delafossite YCuO2 (R-3m), ε_biax = +1.6% in the (0001) plane by PET-OMAD-S+D3(BJ) (machine-learned potential) -> E_strain 4.722 meV per atom, mean in-plane normal stress in the tension-positive convention 3.124 GPa
ordered MgTe0.25Se0.75 (Pm-3m) by PBEsol -> mean atomic volume 21.7 Å3/atom
ordered Sc0.5Al0.5N (P3m1), ε_biax = -2.4% in the (0001) plane by MS0 -> E_strain 12.59 meV per atom, mean in-plane normal stress in the tension-positive convention -6.866 GPa
Ba3OS2 (P-3m1) by SevenNet-0 (machine-learned potential) -> K0 50 GPa
TaNiSi (F-43m) by MACE-MPA-0 (machine-learned potential) -> E_f -0.36 eV/atom
Rb2SICl3Br2 (Fmm2) by r2SCAN -> calculated band gap 1.47 eV
BaLi2Te2 (I4/mmm) by PET-OMat-S+D3(BJ) (machine-learned potential) -> E_f -1.34 eV/atom
RbAu3S2 (P-3m1) by HSE06 -> mean atomic volume 30.7 Å3/atom
Ca2Pd2Zn (C2/m) by r2SCAN -> unit-cell parameter a 7.118 angstrom, cell parameter along the b axis 8.762 angstrom, c 4.226 angstrom, ρ 5.607 g/cm³, nearest-neighbor distance averaged over all atoms 2.752 angstrom, avg. distance from Zn to its 4 NNs 2.572 angstrom
Zr4PtCu (I422) by HSE06 -> E_f -0.45 eV/atom
AcHgO6I (P312), ε_biax = +3% in the (10-10) plane by r2SCAN -> mean atomic volume 16.1 Å3/atom
In5NAs3Sb (R3m), at 1 GPa by PBEsol -> mean atomic volume 26.2 Å3/atom
Nb2MoRu4Cu (P4/mmm) by MACE-MPA-0 (machine-learned potential) (remark: doubtful: it relaxed to a cell whose proportions differ from the given one's by over 8%; without LO-TO splitting) -> highest Γ-point phonon frequency 226 cm^-1
GaBP2 (R3m), ε_biax = +2% in the (0001) plane by r2SCAN -> unit-cell parameter a 3.598 angstrom, c 17.50 angstrom, ρ 3.618 g/cm³, nearest-neighbor distance averaged over all atoms 2.090 angstrom, minimum first-shell distance around B 1.960 angstrom, longest B–neighbour distance in the first coordination sphere 2.166 angstrom
In2AlP3 (Cmc21) by PET-OMAD-S (machine-learned potential) -> mean atomic volume 23.6 Å3/atom
CuInGa4S8 (P-42m) by r2SCAN -> E_f -0.78 eV/atom